{"compound": "AlB2-type hafnium diboride", "system": "F-for-B substitution, 1 in 16", "method": "r2SCAN+SOC", "ΔE_sub [eV]": 3.25}